{"compound": "FeCo₅Pd₂", "space_group": "P3m1, no. 156", "method": "r²SCAN", "remark": "without LO-TO splitting", "highest optical phonon frequency at Γ [cm^-1]": 289}